Calculated properties

FeB-type ZrGe by WC => electronic density of states near the Fermi level (within about 0.2 eV) 0.248 states/eV per atom
Ag8 Al1 in C2/m by LDA (remark: doubtful: it includes the strain energy of another functional's geometry) => E_f -0.04 eV per atom